Calculated properties

Calculations on a C atom occupying an O lattice site (CO) in rhombohedral Bi6TeO12 (#148) (at (0.04, 0.17, 0.88), Wyckoff 18f, defect E_form minimized over allowed chemical potentials) with r2SCAN+rVV10 with HSE06 band edges (remark: further charges may be stable) yield a formation energy E_f of the defect with charge +2 for a Fermi level at the top of the valence band of 2.71 eV, a formation energy E_f of the defect with charge +1 for a Fermi level at the top of the valence band of 4.68 eV, a formation energy E_f of the defect with charge 0 for a Fermi level at the top of the valence band of 6.78 eV, a formation energy E_f of the defect with charge -1 for a Fermi level at the top of the valence band of 9.09 eV and a formation energy E_f of the defect with charge -2 for a Fermi level at the top of the valence band of 10.69 eV. With r2SCAN meta-GGA, we obtain for a randomly substituted solid solution of Nb0.75V0.25Pt2 (#71) an average sphere-integrated spin moment magnitude per V atom of 0.85 Bohr magnetons.